| Formula | Case | Method | Remark | ε$_∞$ along a | ε$_∞$ (E ∥ b) | ε$_∞$ (E ∥ c) |
|---|---|---|---|---|---|---|
| perovskite (CaTiO$_3$)_8 containing 2 Ca-site Nd and 2 Ti-site Al | stress-free crystal modeled by one SQS with Pm symmetry, pseudocubic lattice constants a ≤ b ≤ c | GGA-PBEsol | the same calculation in PBEsol on the r2SCAN+rVV10 structure missed its lab check | 5.70 | 5.60 | 5.66 |
| Ruddlesden-Popper Sr$_4$Ti$_3$O$_{10}$ with 1 Sr replaced by Ca per 2 formula units | zero stress, P1, axes of the ideal RP cell with a ≤ b | DFT-LDA | the same calculation in PBEsol on the r2SCAN+rVV10 structure missed its lab check | 5.74 | 5.75 | 5.53 |
| BaZrO$_3$ (perovskite, 8 f.u.) with 1 In-for-Zr and 1 Ta-for-Zr substitutions | lowest-energy configuration found, zero stress, space group P$\bar{1}$, pseudocubic axes with a ≤ b ≤ c | GGA-PBEsol | the same calculation in PBEsol on the r2SCAN+rVV10 structure missed its lab check; its symmetry isn't settled | 4.91 | 4.94 | 4.90 |
| perovskite compound PbTiO$_3$ | (110) film, +2% epitaxial strain, P1 structure, pseudocubic cell with a ≤ b | PBEsol on r²SCAN+rVV10 geometries | this method missed its lab check | 7.27 | 6.78 | 6.93 |
| Ruddlesden-Popper Ba4Zr3O10 | (001) film at -2% biaxial strain, space group Cmce, the ideal Ruddlesden-Popper cell's axes a ≤ b | DFT-LDA | the same calculation in PBEsol on the r2SCAN+rVV10 structure missed its lab check; the Ruddlesden-Popper cell can't hold tilts that may lower it | 4.75 | 4.75 | 4.80 |
| rock-salt MgO with 2 B for Mg and 1 Mg vacancy in 16 formula units | lowest arrangement found, stress-free, space group Fmm2, pseudocubic axes a ≤ b ≤ c | DFT-LDA | the same calculation in PBEsol on the r2SCAN+rVV10 structure missed its lab check | 3.04 | 3.04 | 3.06 |
| anatase TiO2 with 1 C for Ti in 16 formula units | stress-free, space group P1, the ideal anatase cell's axes a ≤ b | DFT-LDA | the same calculation in PBEsol on the r2SCAN+rVV10 structure missed its lab check | 6.57 | 6.25 | 5.92 |